According to DFT (r2SCAN), In at the Σ9 (111)/(-1-15)[1-10] asymmetric tilt grain boundary in fcc Cu (substituting for Cu 3.2 Å from the boundary plane, one solute atom per 1.00 nm²) (remark: this method missed its lab check) has a segregation energy from a substitutional site in bulk Cu (negative if bound) of -0.35 eV.
At the DFT (r2SCAN) level, P at the coincidence interface of Cu(111) with Ta-terminated rock-salt TaN(111) (substituting on the most compressed Cu site, one solute atom per 0.72 nm², matched at 13:9 surface cells, rotated by 13.9°, TaN strained by -2.3% and -2.3%) (remark: not checked against measurements; an idealized interface, with no sites tried inside the TaN; the partner has distorted) shows a segregation energy from a substitutional site in bulk Cu (negative if bound) of -1.15 eV.